First-principles data

When amorphous Al64Zn36 oxide is calculated with r2SCAN+rVV10 (remark: a learned potential made the glass), the mean Born charge (Al) is 2.70 e, the mean Born charge (O) is -1.86 e and the mean Born charge (Zn) is 2.05 e.

When melt-quenched amorphous Al-doped ZrO2 (6 cation % Al) is calculated with r2SCAN+rVV10 (remark: a learned potential made the glass), the mean Born charge (Al) is 3.02 e, the mean Born charge (O) is -2.56 e and the mean Born charge (Zr) is 5.19 e.

We ran r2SCAN+rVV10 on melt-quenched amorphous germanium-arsenic-tellurium-selenium (34 at.% Ge, 10 at.% As, 26 at.% Te and 30 at.% Se) (remark: a learned potential made the glass) and found that its mean Born charge (As) is 0.56 e, its mean Born charge (Ge) is 2.12 e, its mean Born charge (Se) is -1.70 e and its mean Born charge (Te) is -1.01 e.

When melt-quenched amorphous (Ge0.46Te0.54)O2 is calculated with r2SCAN+rVV10 (remark: a learned potential made the glass), the mean Born charge (Ge) is 3.71 e, the mean Born charge (O) is -1.97 e and the mean Born charge (Te) is 4.15 e.

When melt-quenched amorphous La22.9Zr15.3O55.6N6.2 is calculated with r2SCAN+rVV10 (remark: a learned potential made the glass), the mean Born charge (La) is 4.16 e, the mean Born charge (N) is -3.24 e, the mean Born charge (O) is -2.68 e and the mean Born charge (Zr) is 4.82 e.

We ran r2SCAN+rVV10 on melt-quenched amorphous germanium-antimony-selenium (17 at.% Ge, 27 at.% Sb and 56 at.% Se) (remark: a learned potential made the glass) and found that its mean Born charge (Ge) is 2.25 e, its mean Born charge (Sb) is 2.73 e and its mean Born charge (Se) is -2.01 e.

We ran r2SCAN+rVV10 on melt-quenched amorphous Hf17.1Ta14O69 (remark: a learned potential made the glass) and found that its mean Born charge (Hf) is 5.17 e, its mean Born charge (O) is -2.47 e and its mean Born charge (Ta) is 5.92 e.

We ran r2SCAN+rVV10 on melt-quenched amorphous ITZO (Sn:In:Zn = 65:24:11) (remark: a learned potential made the glass) and found that its mean Born charge (In) is 3.36 e, its mean Born charge (O) is -2.09 e, its mean Born charge (Sn) is 4.08 e and its mean Born charge (Zn) is 2.22 e.

We ran r2SCAN+rVV10 on amorphous Hf90Zr10 oxide (remark: a learned potential made the glass) and found that its mean Born charge (Hf) is 5.02 e, its mean Born charge (O) is -2.52 e and its mean Born charge (Zr) is 5.21 e.

We ran r2SCAN+rVV10 on melt-quenched amorphous germanium-arsenic-antimony-sulfur (16 at.% Ge, 6 at.% As, 10 at.% Sb and 68 at.% S) (remark: a learned potential made the glass) and found that its mean Born charge (As) is 1.92 e, its mean Born charge (Ge) is 2.62 e, its mean Born charge (S) is -1.16 e and its mean Born charge (Sb) is 2.61 e.

When amorphous Si51Ba31Ge11B7 oxide is calculated with r2SCAN+rVV10 (remark: a learned potential made the glass), the mean Born charge (B) is 2.13 e, the mean Born charge (Ba) is 2.62 e, the mean Born charge (Ge) is 3.15 e, the mean Born charge (O) is -1.75 e and the mean Born charge (Si) is 3.11 e.

When melt-quenched amorphous boron-nitrogen (54 at.% B and 46 at.% N, density 2.151 g/cm³) is calculated with r2SCAN+rVV10 (remark: a learned potential made the glass), the mean Born charge (B) is 1.80 e and the mean Born charge (N) is -2.12 e.